{"compound": "low-density amorphous InGaZnO4 (4.75 g/cm³)", "system": "O atom (bonded to 2 Ga and 1 Zn at 1.81 to 1.98 Å), defect-free, quenched sample 4", "method": "DFT (r2SCAN)", "remark": "such values missed their lab check; a learned potential made the glass", "¹⁷O NMR quadrupolar coupling parameter C_Q [MHz]": 4.26, "quadrupolar asymmetry": 0.66}